Calculated properties

Compound  Symmetry  System  Theory  Largest atomic magnetic moment from PBEsol+U+V [μ_B]
trigonal NaAgFe2O4  P-3m1  element: Fe  PBEsol+U+V (U and V by linear response)  3.95
tetragonal MnB2O4  I-4  -  PBEsol+U+V (U and V by linear response)  4.18